Simulation summary

HSE06-D3(BJ)//r2SCAN+rVV10 gives the etch step (*Si)GeCl3 → *SiCl + GeCl2(g) (GeCl2 leaving; once the site has reacted with 2 HCl) on dimerized Si0.5Ge0.5(100)-(2×1) with all dimer atoms singly capped by chlorine (at the Ge initially coordinated to three Cl (2.15, 2.16, 2.16 Å) and one Si (2.45 Å), cleavage of its 2.16 and 2.45 Å bonds, 1.22 nm² surface cell) (remark: includes the strain of a crowded layer; its k-points omit Γ, so the gap may be too wide; may include the relief of strain in an etched pit; one random arrangement of the alloy) a calculated HOMO–LUMO gap of the thin slab after the step (including surface states, any gaseous product removed) of 2.09 eV, a vacuum-aligned highest occupied level of the product slab, free of gaseous products of -6.58 eV and a bottom of the slab's unoccupied states relative to vacuum at the end of the step, with any evolved gas removed of -4.49 eV. transition-state theory on rev-vdW-DF2//r2SCAN+rVV10 predicts that the reaction OH* + EtOH → OEt* + H2O (EtOH = ethanol) on amorphous Al2O3 with 7.2 OH per 100 Å² of surface (cell footprint 1.11 nm², gas pressure set to 10 Pa) (remark: this method missed its lab check on sticking probabilities; one patch of a glass that a learned potential made; the slab has a lower form) has an activation energy of the reaction from the adsorbed state, from the local Arrhenius slope at 250 °C of 0.80 eV, a common logarithm of the forward reaction rate coefficient (per second, from the adsorbed state) at 250 °C of 5.0, a log10 of the back-reaction rate constant in s⁻¹ at 250 °C of 10.3 and a log10 of the reactive sticking coefficient at 250 °C of -3.5. optB88-vdW//r2SCAN+rVV10 predicts that the reaction O-H* + Hf(OtBu)4 → O-Hf(OtBu)3* + tBuOH (Hf(OtBu)4 = tetrakis(tert-butoxo)hafnium) at a full inhibitor layer of trimethoxy(propyl)silane (bound by Si(nPr)(OMe)3 + H* → SiC5H13O2* + CH4O; 2.5 per nm²), less one molecule per cell, on amorphous HfO2 with 6.7 OH per 100 Å² of surface (1.19 nm² supercell) (remark: not checked against measurements; from a constrained structure, not a true saddle; one patch of a glass that a learned potential made; the top may be a constrained point on the way into the layer) has an apparent activation energy relative to the separated reactants of -0.50 eV and a transition-state energy difference between the inhibited and uninhibited surfaces (inhibited − uninhibited, each at its best site) of 1.55 eV. PBEsol (partly with r2SCAN force constants) + T-matrix and Boltzmann transport gives F on N's site in BN (F-43m) (charge +2, no free-carrier scattering, 1e20 defects/cm³) (remark: the same calculation in r2SCAN missed its lab check on dopants that give free carriers; the defect's scattering is probably a little low) a mode-averaged phonon-defect scattering rate at ν = 3 THz of 0.48 ns⁻¹, a mode-averaged phonon-defect scattering rate at ν = 4 THz of 2.1 ns⁻¹, a mode-averaged phonon-defect scattering rate at ν = 6 THz of 80 ns⁻¹, a mode-averaged phonon-defect scattering rate at ν = 8 THz of 71 ns⁻¹, a mode-averaged phonon-defect scattering rate at ν = 12 THz of 51 ns⁻¹ and a mode-averaged phonon-defect scattering rate at ν = 16 THz of 98 ns⁻¹.